DFT results

At the SevenNet-0 (machine-learned potential) level, trigonal SnGaO$_3$ (space group P$\bar{3}$1m, no. 162) shows a lowest optical phonon at the zone centre (negative if imaginary) of 109.9 cm⁻¹.

According to r²SCAN, orthorhombic PdCoFe$_2$ (space group Cmmm, no. 65) ((001) plane strained biaxially by +1.5%, remaining dimensions unchanged) has a net magnetic moment of 2.00 μB per atom.

According to r²SCAN, HfNb3Co8Cu4 (space group Pm-3m) has a formation energy of 0.02 eV per atom.

According to r²SCAN, FeCo3Al2 (space group P4/mmm) (+1% uniaxial strain along [001]) has a net magnetic moment of 0.88 μB per atom.